## amorphous indium-gallium oxide (2:1 In:Ga), O atom (bonded to 2 In and 1 Ga; 2.70 Å from the defect) at an O vacancy holding two H (charge 0; as two H on metals; the missing O was bonded to 2 In and 2 Ga; nearest metals Ga at 2.0 Å, Ga at 2.0 Å, In at 2.6 Å, In at 2.6 Å and Ga at 3.5 Å)
r2SCAN results
remark: such values missed their lab check; a learned potential made the glass
nuclear quadrupole coupling constant C_Q of ¹⁷O: 4.64 MHz
quadrupole asymmetry parameter η: 0.29